We ran rev-vdW-DF2 on the band of the C-H stretch of CH bonded to C and Si (2 modes per cell) at the reacting site after the step C2H2(g) → C2H2* (at the two atoms of one dimer (bare Si and bare Si)) on otherwise H-covered 3C-SiC(001)-2×1 (1.5 nm² cell) (remark: the product may have lower forms) and found that its harmonic wavenumber (intensity-weighted mean) is 3007 cm-1. We ran ωB97X-D3(BJ) on gaseous Co(O)H⁺ (quartet, rearranged, cation of: hydridooxocobalt) and found that its harmonic wavenumber (mode 1 of 3 in ascending order) is 646 cm-1, its harmonic wavenumber (mode 2 of 3 in ascending order) is 785 cm-1 and its harmonic wavenumber (mode 3 of 3 in ascending order) is 3816 cm-1. When C on O's site next to N on O's site in bixbyite In2O3 (space group Ia-3) (charge +3, C1 symmetry, local vibrational mode: the 7th highest of 7, in a phonon gap) is calculated with r2SCAN (remark: its lab check passed, but had no case like this), the harmonic wavenumber is 276 cm-1, the harmonic wavenumber (¹⁵N in place of ¹⁴N at the defect's N) is 274 cm-1 and the harmonic wavenumber (¹³C in place of ¹²C at the defect's C) is 275 cm-1. We ran r2SCAN+rVV10 on the band of the O-H stretch of OH bonded to Al (5 modes per cell) on hydroxylated (11̄02) face of α-Al₂O₃ with 4.1 singly coordinated and 4.1 multiply coordinated OH groups per nm² (supercell cross-section 1.2 nm²) (remark: such values missed their lab check in r2SCAN+rVV10) and found that its harmonic wavenumber (intensity-weighted mean) is 3855 cm-1, its anharmonic wavenumber (Morse estimate) is 3670 cm-1 and its harmonic wavenumber with D in place of H is 2807 cm-1. We ran PBEsol on the band of the bend of OH bonded to Hf and Si (one mode per cell) at the reacting site after the step Hf-O-H* + HfCl4 → Hf-O-HfCl3* + HCl (earlier: HfCl4 binds at O-H and loses Cl as HCl, then H2O replaces the grafted group's Cl with OH, releasing HCl (three times)) on (101) surface of α-cristobalite SiO₂ with 4.9 Q³ silanols/nm² (supercell cross-section 1.6 nm²) (remark: such values missed their lab check in r2SCAN+rVV10; the product may have lower forms) and found that its harmonic wavenumber is 1057 cm-1. When the band of the Si-H stretch of SiH bonded to three Si (2 modes per cell) at the reacting site after the step Si-H* + Hf(NEtMe)4 → Si-Hf(NEtMe)3* + HNEtMe on Si(100)-(2×1) with the dangling bond of each dimer atom saturated by H (supercell cross-section 1.2 nm²) is calculated with PBEsol (remark: the product may have lower forms), the harmonic wavenumber (intensity-weighted mean) is 2071 cm-1. We ran r2SCAN+rVV10 on the band of the scissor of NH2 bonded to Si (2 modes per cell) at the reacting site before the step N-H* + SiMe3Cl → N-SiMe3* + HCl on β-Si₃N₄(0001) surface terminated with 6.0 NH₂ and 6.0 NH per nm² (supercell cross-section 1.5 nm²) (remark: such values missed their lab check in r2SCAN+rVV10) and found that its harmonic wavenumber (intensity-weighted mean) is 1528 cm-1 and its harmonic wavenumber with D in place of H is 1143 cm-1. We ran PBEsol on the band of the antisymmetric C-H stretch of CH2 bonded to C and S (mixed with the antisymmetric C-H stretch of CH3 bonded to C; one mode per cell) at the reacting site after the step EtSH → SEt* + H* (EtSH dissociates at a bond to H) on clean (111) surface of copper (supercell cross-section 0.9 nm²) (remark: such values missed their lab check in r2SCAN+rVV10; the product may have lower forms) and found that its harmonic wavenumber is 3006 cm-1.